With r2SCAN ΔSCF on r2SCAN+rVV10 geometries, we obtain for a surface Ru atom (bonded to 6 Al and 4 Ru, and to 2 C of the adsorbate; 0.2 Å above the adsorbate-free surface's top heavy atom; one of 2 alike) beside reacted Cr(CO)6 (split into C5CrO5 (on Al and Ru) and CO (on Al and Ru)) on bare RuAl(110) (coverage 1.00 per nm²) (remark: its lab check passed, but had no case like this; other products may be lower) a Ru 3d5/2 relative binding energy (substrate line set to zero) of 0.50 eV, an initial-state part of BE(Ru 3d5/2) − BE(substrate Ru 3d5/2) of 0.51 eV and a ΔBE_final(Ru 3d5/2) vs. substrate peak of -0.01 eV.